r2SCAN+rVV10 gives a (110)-oriented Cs7Zn12InSe16 surface [P1] a surface energy γ of 0.38 J m⁻².
DFT-r2SCAN gives a (210)-oriented Sc2TaN2 surface [P4/nmm] an electron work function of 2.85 eV.